Computed values

When the reaction O-H* + Hf(MeCp)2Me(OMe) → O-Hf(MeCp)2(OMe)* + CH4 (Hf(MeCp)2Me(OMe) = methoxo(methyl)bis(methylcyclopentadienyl)hafnium) at a full inhibitor layer of trimethoxy(propyl)silane (bound by Si(nPr)(OMe)3 + H* → SiC5H13O2* + CH4O; 2.8 per nm²), less one molecule per cell, on amorphous SiO2 with 4.1 OH per nm² (1.45 nm² cell, gas at 10 Pa) is calculated with transition-state theory on ωB97M-V//r2SCAN+rVV10 (remark: not checked against measurements; a spectator ligand has slipped on or left its metal; an unconfirmed saddle; one patch of a glass that a learned potential made; the separated products may be too high; the slab has a lower form; with estimated vibrations), the log10 of the net rate per site in s⁻¹, ignoring competing reactions (150 °C) is -4.7, the log10 of the net rate per site in s⁻¹, ignoring competing reactions (250 °C) is -4.4 and the log10 of the net rate per site in s⁻¹, ignoring competing reactions (350 °C) is -4.1. We ran transition-state theory on rev-vdW-DF2//r2SCAN+rVV10 on the reaction [C4H9O3P]H* + Hf(NMe2)4 → [C4H9O3P]Hf(NMe2)3* + HNMe2 (Hf(NMe2)4 = tetrakis(dimethylamido)hafnium) at a full inhibitor layer of butylphosphonic acid (bound by BuPO3H2 → PC4H10O3* + ½ H2; 5.9 per nm²), less one molecule per cell, on bare molybdenum(110) (A = 1.54 nm², P = 10 Pa) (remark: not checked against measurements; a structure isn't fully relaxed; from a constrained structure, not a true saddle; the final products' energy is unknown; the reference layer relaxed to a lower form; with estimated vibrations) and found that its log10 of the net rate per site in s⁻¹, ignoring competing reactions (150 °C) is -49.2, its log10 of the net rate per site in s⁻¹, ignoring competing reactions (250 °C) is -41.0 and its log10 of the net rate per site in s⁻¹, ignoring competing reactions (350 °C) is -35.4. When the reaction Hhfac → C5HO2F6* + H* (Hhfac = hexafluoroacetylacetone (enol)) on amorphous Si<sub>3</sub>N<sub>4</sub> surface with 4.3 NH<sub>2</sub> nm⁻² and 4.3 NH nm⁻² (A = 1.16 nm², P = 10 Pa) is calculated with transition-state theory on optB88-vdW//r2SCAN+rVV10 (remark: r2SCAN+rVV10 missed its lab check on sticking probabilities; its edge-sharing tetrahedra may be unusually reactive; no saddle was found; one patch of a glass that a learned potential made; the product can fall back, so it assumes a further step that takes 1 s; the slab has a lower form), the log10 of the net rate per site in s⁻¹, ignoring competing reactions (150 °C) is 3.6, the log10 of the net rate per site in s⁻¹, ignoring competing reactions (250 °C) is 0.3, the log10 of the net rate per site in s⁻¹, ignoring competing reactions (350 °C) is -1.9 and the log10 of the net rate per site in s⁻¹, ignoring competing reactions (450 °C) is -3.5. When the reaction HfCl4 → HfCl3* + Cl* at a full inhibitor layer of butylphosphonic acid (bound by BuPO3H2 + OH* → PC4H10O3* + H2O; 3.3 per nm²), less one molecule per cell, on a-HfO<sub>2</sub> (6.7 OH/nm²) (A = 1.19 nm², P = 10 Pa) is calculated with transition-state theory on rev-vdW-DF2//r2SCAN+rVV10 (remark: not checked against measurements; an unconfirmed saddle; one patch of a glass that a learned potential made; the product can fall back, so it assumes a further step that takes 1 s; with estimated vibrations), the log10 of the net rate per site in s⁻¹, ignoring competing reactions (150 °C) is 0.2, the log10 of the net rate per site in s⁻¹, ignoring competing reactions (250 °C) is 0.2 and the log10 of the net rate per site in s⁻¹, ignoring competing reactions (350 °C) is -1.6. We ran transition-state theory on r2SCAN+rVV10 on the reaction [C4H9S]* + RuCp2 → C5H5* + [C4H9S]Ru(C5H5) (RuCp2 = bis(cyclopentadienyl)ruthenium) at a full inhibitor layer of butanethiol (bound by BuSH → C4H9S* + ½ H2; 6.1 per nm²) on bare copper(111) (A = 1.48 nm², P = 10 Pa) (remark: not checked against measurements; a surface atom is drawn up, over an unknown barrier; an inhibitor lifts off the surface, over an unknown barrier; from a constrained structure, not a true saddle; its electronic state is in doubt; the final products' energy is unknown; with estimated vibrations) and found that its log10 of the net rate per site in s⁻¹, ignoring competing reactions (150 °C) is -60.2, its log10 of the net rate per site in s⁻¹, ignoring competing reactions (250 °C) is -48.6 and its log10 of the net rate per site in s⁻¹, ignoring competing reactions (350 °C) is -40.8. When the reaction pyridine → C5H4N* + H* (by C-H scission, with the H going to the surface's N) on clean TiN(100) surface (A = 1.16 nm², P = 10 Pa) is calculated with transition-state theory on r2SCAN+rVV10 (remark: this method missed its lab check on sticking probabilities; its electronic state is in doubt; the product can fall back, so it assumes a further step that takes 1 s; with estimated vibrations), the log10 of the net rate per site in s⁻¹, ignoring competing reactions (150 °C) is -12.4, the log10 of the net rate per site in s⁻¹, ignoring competing reactions (250 °C) is -11.1, the log10 of the net rate per site in s⁻¹, ignoring competing reactions (350 °C) is -11.3 and the log10 of the net rate per site in s⁻¹, ignoring competing reactions (450 °C) is -11.5. When the reaction OH* + aniline → NHPh* + H2O on w-CoO(0001) with a bridging OH density of 5.7 × 10¹⁴ cm⁻² (Co native oxide model) (A = 1.40 nm², P = 10 Pa) is calculated with transition-state theory on r2SCAN+rVV10 (remark: this method missed its lab check on sticking probabilities; includes a rearrangement of the surface), the log10 of the net rate per site in s⁻¹, ignoring competing reactions (150 °C) is -0.6, the log10 of the net rate per site in s⁻¹, ignoring competing reactions (250 °C) is 2.1, the log10 of the net rate per site in s⁻¹, ignoring competing reactions (350 °C) is 2.3 and the log10 of the net rate per site in s⁻¹, ignoring competing reactions (450 °C) is 2.4. When the reaction [Cl]* + Hf(NMe2)4 → NMe2* + [Cl]Hf(NMe2)3 (Hf(NMe2)4 = tetrakis(dimethylamido)hafnium) at a full inhibitor layer of chlorotrimethylsilane (bound by SiMe3Cl → SiC3H9* + Cl*; 2.0 per nm²) on bare tungsten(110) (A = 1.48 nm², P = 10 Pa) is calculated with transition-state theory on r2SCAN+rVV10 (remark: not checked against measurements; from a constrained structure, not a true saddle; with estimated vibrations), the log10 of the net rate per site in s⁻¹, ignoring competing reactions (150 °C) is -10.1, the log10 of the net rate per site in s⁻¹, ignoring competing reactions (250 °C) is -9.4 and the log10 of the net rate per site in s⁻¹, ignoring competing reactions (350 °C) is -9.0.